DFT results

DD-PBE0 on HSE06 geometries predicts that a defect pair of a Nb atom occupying a Zr lattice site and interstitial F (Nb_Zr–F_i) in baddeleyite (zirconium(IV) oxide) (charge +1, spin 1/2, about C1 symmetry, nucleus: Zr with 7 O at 2.05 to 2.28 Å, 4.27 Å from the atom with the most spin) (remark: a lower, rearranged state exists) has a quadrupole interaction constant eQV_zz/h for zirconium-91 of -27.5 MHz and a Voronoi atomic spin population ρ of 0.005 electrons.